Computed values

| crystal | space group | case | method | remark | result |
|---|---|---|---|---|---|
| MgZnHf2O6 | Pmc21 | - | PBE | - | E_form -2.88 eV atom⁻¹ |
| AlInN5Sc3 | I4mm | (110) biaxial strain, ε = +2% | PBEsol | - | unit cell dimension a 3.163 Å; unit cell dimension c 22.68 Å; density 5.079 g/cm3; average nearest-neighbor distance 2.134 Å; shortest bond length from N to its first coordination sphere 2.045 Å; maximum first-shell N–neighbour separation r_max 2.500 Å |
| Ba4GaO8Ta | C2/m | uniaxial ε_[100] = +3.6%, ε_⊥ = 0 | PBEsol | - | electron band mass 0.40 mₑ |
| WS2 | - | sheet | PBE | without LO-TO splitting | highest-frequency Γ mode without LO–TO splitting 430 cm^-1 |